{"formula": "CuAl2CrTi2S8", "sg": "#8", "xc": "r2SCAN+U and HSE06", "static dielectric constant": 12.2}
{"formula": "SrMoF7", "sg": "P21", "xc": "r2SCAN+U and HSE06", "electronic permittivity": 2.50, "ionic permittivity": 6.72, "refractive index": 1.58, "birefringence": 0.038, "reflectance below the gap": 0.051, "electronic polarisability [Å³ per formula unit]": 9.26}